{"formula": "AuSnSb", "sg": "F-43m", "xc": "DFT-r2SCAN", "electronic density of states near the Fermi level (within about 0.2 eV) [states/eV per atom]": 0.334, "average electron speed at the Fermi level [10⁵ m/s]": 6.220, "G_Hill [GPa]": 9.50, "Hill-averaged Young's modulus [GPa]": 27.33, "Voigt-Reuss-Hill Poisson ratio ν_VRH": 0.438, "longitudinal sound velocity v_l (polycrystalline) [km s⁻¹]": 3.054}
{"formula": "tetragonal spinel ZnV₂O₄", "case": "+3% biaxial (100) strain at constant perpendicular cell length", "xc": "DFT-PBEsol", "average nearest-neighbor distance [Å]": 1.999, "min. V–1NN distance [Å]": 2.019, "maximum first-shell bond length around vanadium [Å]": 2.061}
{"formula": "potassium samarium selenide (KSmSe₂)", "sg": "#166", "case": "[112̄0] axis strained by +2%, remaining dimensions unchanged", "xc": "PET-OMat-S (machine-learned potential)", "energy relative to the unstrained structure [meV per atom]": 2.647, "applied uniaxial stress (σ > 0 for tension) [GPa]": 1.358}
{"formula": "PbZn2SnSe4", "sg": "Pmmm", "xc": "PET-OMat-S (machine-learned potential)", "mean atomic volume [Å³ per atom]": 24.5}
{"formula": "Cr3MnO8", "sg": "Cm", "xc": "HISS", "theoretical energy band gap [eV]": 1.53}
{"formula": "cesium yttrium thallium selenide (CsY₂TlSe₄)", "sg": "#187", "xc": "DFT-r2SCAN", "E_form [eV per atom]": -1.83}
{"formula": "magnesium beryllium zinc sulfide (MgBeZn₄S₆)", "sg": "#8", "xc": "DFT-HSE06", "average distance from the Zn site to its 4 nearest neighbors [Å]": 2.352}
{"formula": "ordered Mg₀.₅Zn₀.₂₅Cd₀.₂₅O", "sg": "#2", "xc": "DFT-r2SCAN", "remark": "doubtful", "directionally averaged hole effective mass (harmonic mean) [mₑ]": 1.050}
{"formula": "C₁₄H₂₄Si₂", "sg": "#12", "xc": "non-SCC DFTB+LJ (tight binding)", "theoretical smallest valence-to-conduction band gap at the same k-point [eV]": 5.518}
{"formula": "Ge3 Se1 Te2", "sg": "#71", "xc": "r2SCAN0", "theoretical energy band gap [eV]": 0.76}
{"formula": "zirconium niobium germanide (ZrNbGe₂)", "sg": "#187", "case": "at p = 5 GPa", "xc": "v2-sregTM", "electronic density of states near the Fermi level (within about 0.2 eV) [states/eV per atom]": 0.517, "average electron speed at the Fermi level [10⁵ m/s]": 5.214}
{"formula": "ZrTa3Si2C6", "sg": "P3m1", "xc": "MS-PBEl", "E_form [eV per atom]": 0.05}